Simulation summary

oxygen vacancy near the interface between amorphous Al2O3 and ZnO(11-20), d = 3.8 Å from interface 1 into ZnO, NN: 4 Zn by HSE06 (remark: one site in one model; this method missed its lab check) → Fermi level position above the ZnO VBM where the stable charge state changes between +2 and 0 1.72 eV, EC − Et (+2/0, ZnO) 0.81 eV, thermodynamic transition level ε(+2/0) relative to the valence band maximum of amorphous Al2O3 1.47 eV, conduction band minimum of amorphous Al2O3 minus the (+2/0) charge transition level 3.97 eV